First-principles data

DFT (r2SCAN) run on Ca₈Cr₃N₈ (C2/m) finished: G = 45.5 GPa, Young's modulus E = 115 GPa, Poisson's ratio (μ) = 0.26, crystal density = 3.19 g/cc, bulk modulus under hydrostatic loading = 80.0 GPa, Ranganathan–Ostoja-Starzewski anisotropy index = 0.15
DFT (r2SCAN) run on Ni₅Si (C2/m) finished: G = 91.0 GPa, Young's modulus E = 241 GPa, Poisson's ratio (μ) = 0.32, crystal density = 8.52 g/cc, bulk modulus under hydrostatic loading = 229 GPa, Ranganathan–Ostoja-Starzewski anisotropy index = 1.3
DFT (r2SCAN) run on Ti₂In₅ (P4/mbm) finished: G = 49.6 GPa, Young's modulus E = 123 GPa, Poisson's ratio (μ) = 0.24, crystal density = 7.37 g/cc, bulk modulus under hydrostatic loading = 79.5 GPa, Ranganathan–Ostoja-Starzewski anisotropy index = 0.06
r²SCAN+rVV10 run on Sr₅Au₂N₂ (C2/m) finished: G = 14.0 GPa, Young's modulus E = 37.0 GPa, Poisson's ratio (μ) = 0.32, crystal density = 5.47 g/cc, bulk modulus under hydrostatic loading = 34.0 GPa, Ranganathan–Ostoja-Starzewski anisotropy index = 1.5
r²SCAN+U run on Sr₆YFe(BO₃)₆ (R3̄) finished: G = 48.0 GPa, Young's modulus E = 122 GPa, Poisson's ratio (μ) = 0.27, crystal density = 4.31 g/cc, bulk modulus under hydrostatic loading = 86.1 GPa, Ranganathan–Ostoja-Starzewski anisotropy index = 0.24
DFT (r2SCAN) run on CaYRhPd (P4mm) finished: G = 31.4 GPa, Young's modulus E = 83.0 GPa, Poisson's ratio (μ) = 0.32, crystal density = 6.77 g/cc, bulk modulus under hydrostatic loading = 78.2 GPa, Ranganathan–Ostoja-Starzewski anisotropy index = 0.11
DFT (r2SCAN) run on Sc₂SnP (R3̄m) finished: G = 43.2 GPa, Young's modulus E = 110 GPa, Poisson's ratio (μ) = 0.27, crystal density = 4.58 g/cc, bulk modulus under hydrostatic loading = 80.3 GPa, Ranganathan–Ostoja-Starzewski anisotropy index = 0.65
DFT (r2SCAN) run on PuGe2 (I41/amd) finished: G = 30.8 GPa, Young's modulus E = 80.2 GPa, Poisson's ratio (μ) = 0.30, crystal density = 9.86 g/cc, bulk modulus under hydrostatic loading = 66.7 GPa, Ranganathan–Ostoja-Starzewski anisotropy index = 0.57 [measured: density 10.98 g/cm³ (ThSi2 type, X-ray)]